r2SCAN+rVV10 gives Zn_4/SiO2(101) (α-cristobalite, 2.4 OSiMe3 nm⁻², 2.4 OH nm⁻²) (lowest form found, unreacted with the surface) (remark: this method missed its lab check; an atom lies within the surface; may include a change of the surface itself; includes the cost of raising sunken adatoms to the surface) an energy to detach one atom as an isolated adatom of 0.58 eV.

HSE06-D3(BJ)//r2SCAN+rVV10 with a ωB97M-V cluster correction predicts that the etch step (*Si)2(*SiF)SnF + HF(g) → (*Si)2SnF2 + *SiHF (HF breaking the Sn-Si dimer bond; Sn in place of the reacting Si atom) on fluorine-passivated Si(100)-2×1 surface with one fluorine atom on each dimer atom (1.18 nm² cell) (remark: not checked against measurements) has an adsorption energy before reaction (negative if bound) of -0.57 eV.

RPBE//r2SCAN+rVV10 gives the reaction Mg(tfac)2* → Mg vacancy + Mg(tfac)2(g) (tfac = trifluoroacetylacetonate) at a top Mg atom (originally bonded to 5 Cl) on MgCl2 surface with (10-14) orientation (1.56 nm² cell) (remark: not checked against measurements) a desorption energy of the etch product of -0.11 eV.

LAK on r2SCAN geometries gives an O atom (bonded to 3 In and 1 Ga; to 2 In and 1 Ga without the defect; 3.69 Å from the defect) at interstitial H (charge +1; as a hydroxyl; nearest metals In at 2.6 Å, In at 2.8 Å, In at 2.8 Å, Ga at 3.3 Å and In at 3.6 Å) in amorphous InGaO_x (In/Ga = 2/1) (remark: such values missed their lab check; a learned potential made the glass) a quadrupole coupling C_Q of ¹⁷O of 2.60 MHz.

r2SCAN+rVV10 predicts that a Si dangling bond (backed by two O and one Si) near the interface of SiO2 on Si(001) (model 2) (0.9 Å into the amorphous SiO2 from interface 1, total charge 0, reaction: Si-H + H2S → Si-SH + H2) (remark: one path at one site in one model; not checked against measurements) has an energy of the initial state relative to the neutral passivated site alone and H2S in the gas of -0.35 eV, an energy of the transition state relative to the neutral passivated site alone and H2S in the gas of 1.31 eV and an energy of the final state relative to the neutral passivated site alone and H2S in the gas of 0.00 eV.

DD-r2SCAN gives a complex of an arsenic substitutional on silicon and a chlorine substitutional on carbon in 4H-SiC (in its lowest form at each charge) (remark: not checked against measurements) a lowest principal value of the elastic dipole (positive if it expands the crystal) (charge +1, Fermi level at the valence band top) of 21.9 eV, a middle principal value of the elastic dipole (positive if it expands the crystal) (charge +1, Fermi level at the valence band top) of 22.9 eV and a highest principal value of the elastic dipole (positive if it expands the crystal) (charge +1, Fermi level at the valence band top) of 24.7 eV.

r2SCAN+rVV10 gives an individual tungsten adatom on a two-monolayer pseudomorphic silver film on Mo(110) (remark: not checked against measurements; a lower route may have been missed; the adatom is metastable, as it's lower once it enters or rearranges the surface; it may sink or react before it hops; the added element's arrangement is assumed) a barrier for exchange with a surface atom of 0.707 eV.

HSE06 on r2SCAN geometries predicts that an O atom (bonded to 2 Ga and 1 Zn; 2.57 Å from the defect) at an O vacancy holding one H (charge +1; as H on metal; the missing O was bonded to 1 Ga and 3 Zn; nearest metals Zn at 1.7 Å, Zn at 2.1 Å, Ga at 2.7 Å, Zn at 2.7 Å and Ga at 3.5 Å) in a-InGaZnO (In:Ga:Zn = 1:3:6) (remark: such values missed their lab check; a learned potential made the glass) has a quadrupole coupling C_Q of ¹⁷O of 6.12 MHz.

r2SCAN+rVV10 predicts that GaMe3 adsorbed on bare Ge(111), with adatoms and rest atoms (2×2) (coverage 0.60 per nm², intact) (remark: at best metastable, as a reacted form is lower in r2SCAN+rVV10) has a net Bader charge on the adsorbate of -0.18 e and a vacuum level shift on adsorption of 0.26 eV.

HSE06 ΔSCF on r2SCAN geometries gives an O atom (neighbours In at 2.15 Å (which has 6 O), In at 2.16 Å (5 O), In at 2.22 Å (6 O), Zn at 2.39 Å (5 O)) in amorphous In-Zn oxide (In:Zn = 2:1) (defect-free, quenched sample 5) (remark: not checked against measurements; a learned potential made the glass) a core-level O 1s binding-energy shift (relative to its element's mean in the defect-free film) of -0.43 eV.

r2SCAN predicts that an O atom (bonded to 3 In and 1 Ga; 3.29 Å from the defect) at an O vacancy (charge 0; the missing O was bonded to 2 In and 1 Ga; nearest metals In at 1.5 Å, In at 2.0 Å, Ga at 2.1 Å, Ga at 3.2 Å and Zn at 3.4 Å) in a-InGaZnO (In:Ga:Zn = 2:1:2) (remark: not checked against measurements; a learned potential made the glass; with the core hole its sign may differ) has an initial-state O 1s binding-energy shift (relative to its element's mean in the defect-free film) of -0.45 eV and an initial-state O 1s binding-energy shift (relative to the same atom without the defect) of -0.33 eV.

r2SCAN predicts that interstitial O near the interface of amorphous HfO2 on amorphous In2O3 (1.1 Å into the amorphous In2O3 from interface 2, bonded to 2 In + 1 O at charge +2, bonded to 1 Hf + 3 In at charge -2) (remark: one site in one model; a metastable level in HSE06; the glass itself may hold the carrier; includes a wider rearrangement of the stack; the defect moves or rebonds away from this site; not converged with the cell's size; the same calculation in HSE06 missed its lab check) has a transition level above valence band of amorphous In2O3 (-1/-2) of 0.67 eV.

r2SCAN gives Re migration by the interstitial mechanism in TiAlN2 in I41/amd (an ordered alloy) a Bader charge of Re (at the transition state) of 0.11 e, a magnetic moment of Re (at the transition state) of 0 μB, a relaxation volume (at the transition state) of 26.1 Å³, a shortest Re-N distance (at the transition state) of 1.95 Å, a shortest Re-Al distance (at the transition state) of 2.08 Å and a shortest Re-Ti distance (at the transition state) of 2.20 Å.

r2SCAN on r2SCAN+rVV10 geometries predicts that a free-standing wurtzite (P6_3mc) GaN(0001) slab with 7 cation layers (2×2 cell, with 3 × (OH⁻ added on the positive face and H⁺ added on the negative face), doped with 1 Al for Ga per 35 Å² cell, dopants in the outermost cation layer at the polarization's positive face) (remark: not checked against measurements) has a solution energy (taking up wurtzite AlN and giving off wurtzite GaN) of -0.475 eV per Al.

r2SCAN+rVV10 on rev-vdW-DF2 geometries predicts that an ordered monolayer of the phosphonic acid C6H2F5O3P (R-PO(OH)2 → RPO3H* + ½ H2, R = pentafluorophenyl) on bare (100) surface of TiN (3.2 molecules per nm², 2 per cell) (remark: this kind of calculation missed its lab check; such changes were mostly too negative) has a change in work function on coating of 1.69 eV.

r2SCAN gives a complex of a carbon substitutional on aluminum and a chlorine substitutional on oxygen in corundum (Al2O3) (charge 0, C1 symmetry, local vibrational mode: the 2nd highest of 2, an asymmetric O-C-O stretch) (remark: its lab check passed, but had no case like this) an isotope shift of the harmonic wavenumber (¹³C in place of ¹²C at the defect's C) of -19.5 cm-1 and an isotope shift of the harmonic wavenumber (¹⁸O in place of ¹⁶O at an O 1.41 Å from the defect's C) of -9.3 cm-1.

r2SCAN on r2SCAN+rVV10 geometries predicts that a Cl atom (in Cl3Zr; bonded to Zr, and to La of the surface; accepting 2 H bonds from O; one of 2 alike) of the adsorbed product of the step O-H* + ZrCl4 → O-ZrCl3* + HCl on hydroxylated hexagonal La2O3(0001), with 10.0 OH per nm² (coverage 0.83 per nm²) (remark: one of several forms of this termination; the surface is metastable, as it has a lower form; the product may have lower forms; a little less sure, as it converged slowly) has a Bader charge of Cl (with the core hole, counting its charge) of 0.03 e and an adsorbate's gain of Bader electrons with the core hole (which overstates the charge transfer) of 0.21.

DD-PBE0 predicts that interstitial O in loosely packed, low-density amorphous InGaZnO4 (5.53 g/cm³) (at a site where it rests at charge 0 as a peroxide ion, with O bonded to Zn at 2.00 Å, In at 2.16 Å, and O bonded to Zn at 2.06 Å, Zn at 2.11 Å, In at 2.28 Å, Fermi level at the conduction band minimum, against ½O2) (remark: a learned potential made the glass; not checked against measurements, and a related check on crystals missed; a single hole may be bound too weakly; one site in one model) has a formation energy (charge -1) of -0.19 eV.

r2SCAN ΔSCF on r2SCAN+rVV10 geometries gives a C atom (bonded to 3 H and C) of intact adsorbed Pt(MeCp)Me3 on HfO2(-111) (monoclinic, clean surface) (coverage 0.76 per nm²) (remark: its lab check passed, but had no case like this) a core-level C 1s binding energy (from the vacuum level of the adsorbate-free surface, calibrated to one measured line) of 290.34 eV.

optB88-vdW on rev-vdW-DF2 geometries predicts that an ordered monolayer of the thiol C12H10S (R-SH → RS* + ½ H2, R = biphenyl-4-yl) on bare Co(0001) (3.81 molecules per nm², 2 per cell) (remark: this kind of calculation missed its lab check; such changes were mostly too negative; noisy by about 0.05 eV) has a change in work function on coating of -1.42 eV.

r2SCAN molecular dynamics gives the recoil ejection of F from the surface of fluorinated bixbyite In2O3(111), with 10.1 F per nm² (kick along the outward normal to the F atom, which has 1 F-In bond to the surface and is outermost, 1.78 nm² cell at 0 K, one trajectory after a recoil of 4.362 eV) a magnetic moment within the F's atomic spheres (at 8.41 fs) of 0.00 μB, a magnetic moment within the F's atomic spheres (at 18.72 fs) of 0.00 μB, a magnetic moment within the F's atomic spheres (at 31.9 fs) of 0.34 μB, a magnetic moment within the F's atomic spheres (at 45.11 fs) of 0.46 μB and a magnetic moment within the F's atomic spheres (at 62.72 fs) of 0.53 μB.

B3LYP-D4/C-PCM predicts that the first intermediate in the aqueous cleavage of the Si-H bond of Si(OSiH3)2(SiH3)-H (a cluster model of silicon's native oxide) by OH⁻ with N(CH3)4⁺ (3 further explicit waters, etchant at 1 mol/L, its parts already together, associative path; at this point: adduct) has a Si-H distance (bond to the leaving group) of 1.495 Å.

TASK on r2SCAN geometries predicts that C-doped AlP (F-43m, 3.8×10²⁰ cm⁻³, 1.56% of P sites substituted) (periodic array of neutral dopants, at the undoped r2SCAN lattice, no spin-orbit coupling) (remark: not checked against measurements) has a band velocity relative to the undoped band's (corrected for the array's band folding, at the Fermi surface) of 0.98, a spectral weight kept by the unfolded band (at the Fermi surface) of 98 %, a share of the band on C (at the Fermi surface) of 1.6 % and a share of the band on the replaced atom before doping (at the Fermi surface) of 1.3 %.

r2SCAN on HSE06 geometries gives an yttrium substitutional on zirconium in ordered Hf0.5Zr0.5O2 in Pc (polar orthorhombic phase, Hf and Zr in alternate (001) planes, charge +1, spin 1, about C1 symmetry, nucleus: O with 2 Zr at 2.07 to 2.15 Å and 1 Hf at 2.16 Å, 2.58 Å from the atom with the most spin) (remark: a lower, rearranged state exists; in a test radical the isotropic part was over 25% off the all-electron value) an isotropic ¹⁷O hyperfine coupling a of -9.38 MHz and an axial ¹⁷O hyperfine coupling b (A∥ = a + 2b) of -9.01 MHz.